Computed values

Crystal & Space group & System & Theory & Remark & Result \\
\hline
SrNiTeO$_{6}$ & P312 & (11$\bar{2}$0) facet, slab thickness = 5.0 Å & DFT-r2SCAN & - & ionization energy 6.8 eV \\
Fe$_{2}$Co$_{3}$Pd$_{3}$ & P$\bar{4}$m2 & Rh substitutional on Co (RhCo) (next to 2 Co, 4 Fe and 6 Pd), 1 out of 12 & DFT-PBEsol & - & density of states within about 0.4 eV of the Fermi level 0.865 states/eV per atom; spin polarisation near the Fermi level -49.69 %; net spin moment of the cell 46.65 μB; largest spin moment on one atom 3.078 μB \\
Cs$_{2}$ReFBr$_{5}$ & I4mm & (100) facet, slab thickness = 7.5 Å & DFT-PBEsol & not the ground state & ionization energy 5.3 eV \\
VRuCoGa & P4mm & neutral vanadium on the Ru site, periodic cell with 32 atoms & SOGGA11 & - & density of states within about 0.4 eV of the Fermi level 0.914 states/eV per atom; spin polarisation near the Fermi level 0.24 %; net spin moment of the cell 0.251 μB; largest spin moment on one atom 0.460 μB \\
CuBSSe & Cc & (010) facet, slab thickness = 3.6 Å & DFT-HSE06 & - & ionization energy 6.3 eV \\
NbCoP & P$\bar{6}$2m & (10$\bar{1}$0) facet, slab thickness = 10.4 Å & HISS & - & computed band gap 0.0 eV \\
Ca$_{2}$CdO$_{3}$ & Immm & (001) facet, slab thickness = 10.0 Å & DFT (LDA) & doubtful: it includes the strain energy of another functional's geometry & surface energy 1.8 J/m2 \\
β-bismuth orthoniobate & - & Pt substitutional on Bi (PtBi) (7-fold site), x_Pt = 12.5% & DFT-HSE06 & - & lattice constant a 5.548 Å; lattice constant b 7.698 Å; lattice constant c 7.975 Å; change in volume per atom 0.769 % \\